Calculated properties

[HSE06 (relaxed in HSE06)] H_i defect in amorphous In-Zn oxide, cation ratio In:Zn = 1:5, Δμ = 0 relative to ½H2, E_F = CBM, sample 6 with 150 atoms (remark: a learned potential made the glass; not checked against measurements): lowest defect formation energy over all sites, charge state +1 = -1.01 eV, lowest formation energy over sites at charge -1, considering only hydride configurations at -1 = 0.54 eV
[DD-PBE0] V_O in amorphous In-Ga-Zn-O (In:Ga:Zn = 4:2:3 at. ratio), Δμ = 0 relative to ½O2, E_F = CBM, sample 2 with 168 atoms (remark: a learned potential made the glass; not checked against measurements): lowest defect formation energy over all sites, charge state +2 = 2.50 eV, lowest defect formation energy over all sites, charge state 0 = 2.03 eV
[HISS] H interstitial in 5:1:6 (In:Ga:Zn) amorphous In-Ga-Zn oxide, Δμ = 0 relative to ½H2, E_F = CBM, sample 1 with 162 atoms (remark: a learned potential made the glass; not checked against measurements; the trap may ionise in a larger cell; includes a lasting rearrangement of the glass): minimum formation energy across sites in the -1 charge state (O–H configuration with two electrons trapped nearby) = 0.43 eV
[DD-PBE0] H interstitial in 1:2:1 (In:Ga:Zn) amorphous In-Ga-Zn oxide, Δμ = 0 relative to ½H2, E_F = CBM, sample 4 with 171 atoms (remark: a learned potential made the glass; not checked against measurements): lowest defect formation energy over all sites, charge state +1 = -0.66 eV, lowest formation energy over sites at charge -1, considering only hydride configurations at -1 = 0.28 eV
[DD-PBE0] interstitial hydrogen in low-density amorphous InGaZnO4 (5.53 g/cm³), Δμ = 0 relative to ½H2, E_F = CBM, sample 6 with 168 atoms (remark: a learned potential made the glass; not checked against measurements): lowest defect formation energy over all sites, charge state +1 = -0.37 eV, lowest formation energy over sites at charge -1, considering only hydride configurations at -1 = 0.10 eV
[DD-PBE0] V_O in amorphous In-Ga-Zn-O (In:Ga:Zn = 1:1:2 at. ratio), Δμ = 0 relative to ½O2, E_F = CBM, sample 1 with 162 atoms (remark: a learned potential made the glass; not checked against measurements): lowest defect formation energy over all sites, charge state 0 = 2.21 eV
[DD-PBE0] H_i defect in amorphous In-Ga oxide, cation ratio In:Ga = 2:1, Δμ = 0 relative to ½H2, E_F = CBM, sample 3 with 180 atoms (remark: a learned potential made the glass; not checked against measurements; includes a lasting rearrangement of the glass): minimum formation energy across sites in the -1 charge state (O–H configuration with two electrons trapped nearby) = -0.07 eV
[r2SCAN meta-GGA] V_O in amorphous In-Ga-Zn-O (In:Ga:Zn = 1:3:2 at. ratio), Δμ = 0 relative to ½O2, E_F = CBM, sample 6 with 168 atoms (remark: a learned potential made the glass; not checked against measurements): lowest defect formation energy over all sites, charge state +2 = 2.46 eV, lowest defect formation energy over all sites, charge state 0 = 2.73 eV
[HSE06 hybrid DFT] interstitial H in amorphous In-Ga oxide (In:Ga = 1:5), mean over samples, Fermi level at the conduction band minimum, against ½H2 (remark: a learned potential made the glass; not checked against measurements): lowest defect formation energy over all sites, charge state +1 = -0.61 eV, lowest formation energy over sites at charge -1, considering only hydride configurations at -1 = 0.43 eV
[HISS] H_i defect in amorphous In-Zn oxide, cation ratio In:Zn = 5:1, Δμ = 0 relative to ½H2, E_F = CBM, sample 4 with 174 atoms (remark: a learned potential made the glass; not checked against measurements; the trap may ionise in a larger cell; includes a lasting rearrangement of the glass): minimum formation energy across sites in the -1 charge state (O–H configuration with two electrons trapped nearby) = -0.38 eV
[r2SCAN meta-GGA] H interstitial in 3:2:1 (In:Ga:Zn) amorphous In-Ga-Zn oxide, Δμ = 0 relative to ½H2, E_F = CBM, sample 4 with 174 atoms (remark: a learned potential made the glass; not checked against measurements): lowest defect formation energy over all sites, charge state +1 = -1.39 eV, lowest formation energy over sites at charge -1, considering only hydride configurations at -1 = 1.00 eV
[r2SCAN meta-GGA] V_O in amorphous In-Ga-Zn-O (In:Ga:Zn = 1:4:1 at. ratio), Δμ = 0 relative to ½O2, E_F = CBM, sample 1 with 174 atoms (remark: a learned potential made the glass; not checked against measurements): lowest defect formation energy over all sites, charge state +2 = 1.94 eV